Calculations on Ge substituting for Zn in indium gallium zinc oxide (ZnInGaO4) in R3m (Δμ_i = 0 for all elements, relative to the elemental phases) with rev-vdW-DF2 with HSE06 band edges (remark: not checked against measurements) yield a formation energy with the Fermi level at midgap of -1.92 eV and a defect charge state q (E_F at midgap) of 2 e. Calculations on a K interstitial in 2H-tungsten disulfide (Δμ_i = 0 for all elements, relative to the elemental phases) with rev-vdW-DF2 with HSE06 band edges (remark: a lower state may be missing; not converged with the cell's size; not checked against measurements) yield a formation energy with the Fermi level at midgap of 1.25 eV and a defect charge state q (E_F at midgap) of 1 e. Calculations on Nb substituting for Ti in tetragonal BTO in P4mm (Δμ_i = 0 for all elements, relative to the elemental phases) with rev-vdW-DF2 with HSE06 band edges (remark: the perfect host is probably unstable at 0 K; not checked against measurements) yield a formation energy with the Fermi level at midgap of -0.09 eV and a defect charge state q (E_F at midgap) of 1 e. With hybrid DFT (HSE06), we obtain for Ag substituting for Zr in t-zirconium dioxide (Δμ_i = 0 for all elements, relative to the elemental phases) (remark: a hybrid suits this metal reservoir poorly; not checked against measurements) a formation energy with the Fermi level at midgap of 10.88 eV, a defect charge state q (E_F at midgap) of -3 e, a formation energy in the +1 charge state with the Fermi level at the valence band maximum of 12.91 eV, a formation energy in the 0 charge state with the Fermi level at the valence band maximum of 14.10 eV, a formation energy in the -1 charge state with the Fermi level at the valence band maximum of 15.32 eV and a formation energy in the -2 charge state with the Fermi level at the valence band maximum of 17.08 eV. Calculations on H on S's site in 2H-MoS2 in P63/mmc (with the pure elements as reservoirs) with r²SCAN+rVV10 with HSE06 band edges (remark: not checked against measurements) yield a formation energy with the Fermi level at midgap of 2.72 eV and a defect charge state q (E_F at midgap) of 0.00 e. With rev-vdW-DF2 with HSE06 band edges, we obtain for a Si interstitial in HZO (HfZrO4) in P2_1 (ordered alloy, elemental reference states for all atomic chemical potentials) (remark: a lower state may be missing; an unsure finite-size correction; not checked against measurements) a formation energy with the Fermi level at midgap of 2.04 eV and a defect charge state q (E_F at midgap) of 4 e. With r²SCAN with HSE06 band edges, we obtain for La substituting for Al in corundum (aluminum oxide) (Δμ_i = 0 for all elements, relative to the elemental phases) (remark: not converged with the cell's size; not checked against measurements) a formation energy with the Fermi level at midgap of 3.45 eV and a defect charge state q (E_F at midgap) of 0.00 e. Calculations on Zr substituting for Ga in wurtzite gallium nitride (Δμ_i = 0 for all elements, relative to the elemental phases) with rev-vdW-DF2 with HSE06 band edges (remark: not checked against measurements) yield a formation energy with the Fermi level at midgap of -1.65 eV and a defect charge state q (E_F at midgap) of 1 e. Calculations on Si on Zr's site in Pb2ZrTiO6 in R3m (with the pure elements as reservoirs) with r²SCAN with HSE06 band edges (remark: not checked against measurements) yield a formation energy with the Fermi level at midgap of 2.62 eV and a defect charge state q (E_F at midgap) of 0.00 e. Calculations on P substituting for La in hexagonal lanthana (Δμ_i = 0 for all elements, relative to the elemental phases) with hybrid DFT (HSE06) (remark: a hybrid suits this metal reservoir poorly; not checked against measurements) yield a formation energy with the Fermi level at midgap of 2.69 eV, a defect charge state q (E_F at midgap) of 2 e, a formation energy in the +2 charge state with the Fermi level at the valence band maximum of -2.58 eV and a formation energy in the 0 charge state with the Fermi level at the valence band maximum of 5.00 eV. Calculations on In on Sc's site in cubic Sc2O3 in Ia-3 (on the 8a site with 6 O neighbours at a mean 2.12 Å, with the pure elements as reservoirs) with hybrid DFT (HSE06) (remark: a hybrid suits this metal reservoir poorly; not checked against measurements) yield a formation energy with the Fermi level at midgap of 5.52 eV, a defect charge state q (E_F at midgap) of 0.00 e, a formation energy in the 0 charge state with the Fermi level at the valence band maximum of 5.52 eV and a formation energy in the -2 charge state with the Fermi level at the valence band maximum of 16.09 eV. With r²SCAN with HSE06 band edges, we obtain for Re on C's site in 4H-SiC in P63mc (on the 2a site with 4 Si neighbours at a mean 1.89 Å, with the pure elements as reservoirs) (remark: not converged with the cell's size; not checked against measurements) a formation energy with the Fermi level at midgap of 7.94 eV and a defect charge state q (E_F at midgap) of 1 e. Calculations on a P interstitial in 2H-molybdenum diselenide (Δμ_i = 0 for all elements, relative to the elemental phases) with r²SCAN+rVV10 with HSE06 band edges (remark: a lower state may be missing; not checked against measurements) yield a formation energy with the Fermi level at midgap of 2.46 eV and a defect charge state q (E_F at midgap) of -1 e. Calculations on Pt substituting for Ti in rutile titanium dioxide in P4_2/mnm (Δμ_i = 0 for all elements, relative to the elemental phases) with r²SCAN with HSE06 band edges (remark: not checked against measurements) yield a formation energy with the Fermi level at midgap of 8.16 eV and a defect charge state q (E_F at midgap) of 0.00 e. Calculations on interstitial Ta in HfO2 in Pca21 (with the pure elements as reservoirs) with rev-vdW-DF2 with HSE06 band edges (remark: a lower state may be missing; not checked against measurements) yield a formation energy with the Fermi level at midgap of 5.45 eV and a defect charge state q (E_F at midgap) of 3 e. With hybrid DFT (HSE06), we obtain for a Mg interstitial in α-beryllium oxide (Δμ_i = 0 for all elements, relative to the elemental phases) (remark: a lower state may be missing; not checked against measurements) a formation energy with the Fermi level at midgap of 6.02 eV, a defect charge state q (E_F at midgap) of 2 e and a formation energy in the +2 charge state with the Fermi level at the valence band maximum of -3.55 eV.